Within RPA, on RPBE's structures, the (001) RhSb surface (Pnma) (sites: 2) is found to have an E_ads^RPA(CO) of -0.96 eV.
the (110) La2PbTe surface (P4/mmm) (sites: 2) was studied in the study of adsorption in the RPA (on RPBE's orbitals and r2SCAN+rVV10's structures), where its E_ads^RPA(CO) equals -0.36 eV and its RPA energy of atop CO relative to its most stable non-atop site equals -0.20 eV.
The (111) surface plane of lithium tetrabromopalladate(II) (Li2PdBr4) (Cmce) (sites: 1) was studied in the study of adsorption in the RPA (on RPBE's orbitals and r2SCAN+rVV10's structures), where its E_ads^RPA(CO) equals -0.25 eV.
the (001) ScMoB2 surface (Amm2) was studied in RPA, on RPBE's structures, where its E_ads^RPA(CO) equals -2.46 eV.
The (001) surface of Li2NiSn2 (I41/amd) was studied in RPA, on RPBE's structures, where its E_ads^RPA(CO) equals -0.67 eV.
the (10-11) Ca2Rh3Al surface (R-3m) was studied in RPA, on RPBE's structures, where its E_ads^RPA(CO) equals -1.84 eV.
the (100) face-centered cubic ruthenium surface (sites: 2) was studied in RPA, on RPBE's structures, where its E_ads^RPA(CO) equals -1.61 eV.
The (0001) surface of SrNi3Ge2 (P63/mmc) was studied in RPA, on RPBE's structures, where its E_ads^RPA(CO) equals -0.75 eV.
Within RPA, on RPBE's structures, the (0001) Ir2B surface (P63/mmc) is found to have an E_ads^RPA(CO) of -1.75 eV.
Within RPA, on RPBE's structures, the (0001) Re2N surface (P63/mmc) is found to have an E_ads^RPA(CO) of -0.85 eV.
the (112) Ho2Ir2Zn surface (Immm) was studied in RPA, on RPBE's structures, where its E_ads^RPA(CO) equals -1.52 eV.
Within RPA, on RPBE's structures, the (11-1) Y2Ru2Si surface (C2/c) is found to have an E_ads^RPA(CO) of -2.19 eV.
the (111) La2Rh6P surface (Fm-3m) was studied in RPA, on RPBE's structures, where its E_ads^RPA(CO) equals -2.08 eV.
The (0001) surface of Zr2PSe2 (R-3m) was studied in RPA, on RPBE's structures, where its E_ads^RPA(CO) equals -0.05 eV.
the (112) SmPtGa3 surface (I-4m2) was studied in RPA, on RPBE's structures, where its E_ads^RPA(CO) equals -0.44 eV.
Within the study of adsorption in the RPA (on RPBE's orbitals and r2SCAN+rVV10's structures), the (110) Ba3ZnON2 surface (P4/mmm) (sites: 1) is found to have an E_ads^RPA(CO) of -1.36 eV.
Within RPA, on RPBE's structures, the (001) surface plane of ditungsten boride (W2B) (I4/mcm) (sites: 2) is found to have an E_ads^RPA(CO) of -2.33 eV.
Within RPA, on RPBE's structures, the (112) surface of ZrGa3 (I4/mmm) is found to have an E_ads^RPA(CO) of -1.02 eV.
Within RPA, on RPBE's structures, the (100) Ag6InSb surface (Pmm2) is found to have an E_ads^RPA(CO) of -0.06 eV.
The (0001) surface of Sr2PtGa (R3m) was studied in RPA, on RPBE's structures, where its E_ads^RPA(CO) equals -0.32 eV.
the (110) Ni2TiAl surface (Fm-3m) was studied in RPA, on RPBE's structures, where its E_ads^RPA(CO) equals -1.76 eV.
the (101) Li2SrRh surface (Pmmn) was studied in RPA, on RPBE's structures, where its E_ads^RPA(CO) equals -1.94 eV.
Within RPA, on RPBE's structures, the (001) La2CuAl surface (P21/m) is found to have an E_ads^RPA(CO) of -1.62 eV.
The (100) surface of HfTi3C4 (Pm-3m) was studied in RPA, on RPBE's structures, where its E_ads^RPA(CO) equals -0.86 eV.